When InAsSe in Pbam is calculated with r2SCAN+rVV10, the shear modulus is 14 GPa and the Young's modulus is 35 GPa. When oP10-FeB4 is calculated with r2SCAN, the shear modulus is 206 GPa and the Young's modulus is 498 GPa. When SiSeS in P21/c is calculated with r2SCAN+D4, the shear modulus is 9 GPa and the Young's modulus is 22 GPa. We ran r2SCAN on orthorhombic Gd5Y3O12 in I2_12_12_1 and found that its shear modulus is 61 GPa and its Young's modulus is 161 GPa. We ran r2SCAN on orthorhombic HfSeI in Pmmn and found that its shear modulus is 18 GPa and its Young's modulus is 43 GPa. When hexagonal SrCu3Si2 in P6/mmm is calculated with r2SCAN, the shear modulus is 47 GPa and the Young's modulus is 122 GPa. We ran r2SCAN on Ca7Al3N2 in Cmmm and found that its shear modulus is 37 GPa and its Young's modulus is 88 GPa. When hexagonal BaAg5 in P6/mmm is calculated with PBEsol, the shear modulus is 21 GPa and the Young's modulus is 58 GPa. When Zr4CoCu in I422 is calculated with r2SCAN, the shear modulus is 21 GPa and the Young's modulus is 60 GPa. We ran r2SCAN+rVV10 on hexagonal Cu7Si in P-6m2 and found that its shear modulus is 58 GPa and its Young's modulus is 158 GPa. When tetragonal Sc2Zn2In in P4/mbm is calculated with r2SCAN, the shear modulus is 39 GPa and the Young's modulus is 101 GPa. We ran r2SCAN+rVV10 on tetragonal Tb2AuSb4 in P-4m2 and found that its shear modulus is 33 GPa and its Young's modulus is 85 GPa. We ran r2SCAN+rVV10 on SrSnS3 in Pnma and found that its shear modulus is 33 GPa and its Young's modulus is 83 GPa. When MgHg2 in I4/mmm is calculated with r2SCAN, the shear modulus is 12 GPa and the Young's modulus is 33 GPa. We ran r2SCAN on ZrPt8 in I4/mmm and found that its shear modulus is 85 GPa and its Young's modulus is 229 GPa. We ran r2SCAN+U on monoclinic WO3 in P2_1/c and found that its shear modulus is 51 GPa and its Young's modulus is 112 GPa. We ran r2SCAN on CdSiP2 in I-42d and found that its shear modulus is 43 GPa and its Young's modulus is 110 GPa. We ran r2SCAN+rVV10 on rhombohedral MnGeTe3 in R-3 and found that its shear modulus is 14 GPa and its Young's modulus is 36 GPa. We ran r2SCAN+rVV10 on rhombohedral Pu2PCl2 in R-3m and found that its shear modulus is 17 GPa and its Young's modulus is 43 GPa. When cubic Mg4Ir7Ge6 in Im-3m is calculated with r2SCAN, the shear modulus is 83 GPa and the Young's modulus is 216 GPa. When tetragonal LiRh2Si2 in P4/mbm is calculated with r2SCAN, the shear modulus is 76 GPa and the Young's modulus is 200 GPa. We ran r2SCAN on Lu3Co2Si3 in Cmcm and found that its shear modulus is 84 GPa and its Young's modulus is 203 GPa. We ran r2SCAN on rhombohedral Fe7PdSe16 in R-3 and found that its shear modulus is 90 GPa and its Young's modulus is 212 GPa. We ran r2SCAN+U+rVV10 on monoclinic La4PtO8 in C2/m and found that its shear modulus is 43 GPa and its Young's modulus is 117 GPa.